Computed values

gas-phase dissociative attachment Rh(CO)(NH₃) + e⁻ → CO + Rh(NH₃)⁻, with Rh(NH₃)⁻ held together only loosely; PBE0-D3(BJ)//ωB97X-D3(BJ) (remark: not checked against measurements); reaction threshold energy from thermochemistry at 0 K: 2.36 eV
gas-phase dissociative ionization e⁻ + Y(OH)(OiPr)2 → Y(OiPr)2 + OH⁺ + 2 e⁻; PBE0-D3(BJ)//ωB97X-D3(BJ) (remark: not checked against measurements); reaction threshold energy from thermochemistry at 0 K: 17.99 eV